| Crystal | System | Method | Remark | Initial-state gallium 1s core-electron binding energy minus its mean value in the film without defects [eV] | Initial-state ΔBE(Ga 1s) vs. the same atom without the defect [eV] |
|---|---|---|---|---|---|
| amorphous InGaZnO4 with a low mass density of 5.53 g cm⁻³ | Ga atom (neighbours O at 1.86, 1.87, 1.90, 1.95 and 2.17 Å; nearest metal In at 3.04 Å; 2.59 Å from the defect) at interstitial H (charge +1; as a hydroxyl; nearest metals Ga at 2.4 Å, Ga at 2.6 Å, Zn at 2.6 Å, Zn at 2.9 Å and Ga at 3.0 Å) | DFT-r2SCAN | not checked against measurements; a learned potential made the glass; without the cell's charged background, about 0.2 eV higher per unit of positive charge; with the core hole its sign may differ | 0.22 | 0.57 |